crystal, case, functional, remark, result
clean TiN(100), "reaction SiH3(NSi2H6) → SiH2(NSi2H6)* + H*, lateral cell area: 1.16 nm²", r2SCAN+rVV10, -, Bader partial charge on the reacting Ti atom in the transition-state structure 1.82 e; Bader partial charge on the reacting Si atom in the transition-state structure 1.76 e; Bader partial charge on the reacting H atom in the transition-state structure -0.49 e
"fluorinated anatase TiO2(001), with 4.7 terminal F per nm²", "etch step HF(g) → F (on 1 Ti) + H (on 1 O) (HF splitting its H-F bond, starting over Ti and O), lateral cell area of 1.28 nm²", r2SCAN+rVV10, -, net Bader charge on the reacting Ti atom at the saddle point 2.37 e; net Bader charge on the reacting O atom at the saddle point -1.14 e; net Bader charge on the reacting F atom at the saddle point -0.72 e; net Bader charge on the reacting H atom at the saddle point 0.71 e
bare C54-TiSi2(001) slab, "reaction MoCl5 → MoCl4* + Cl* at a full inhibitor layer of acetic acid (bound by AcOH → C2H3O2* + H*; 3.2 per nm²), less one molecule per cell,, lateral cell area: 1.57 nm²", r2SCAN+rVV10, the slab has a lower form, Bader partial charge on the reacting Ti atom in the transition-state structure 1.40 e; Bader partial charge on the reacting Si atom in the transition-state structure -0.43 e; Bader partial charge on the reacting Mo atom in the transition-state structure 1.21 e; Bader partial charge on the reacting Cl atom in the transition-state structure -0.65 e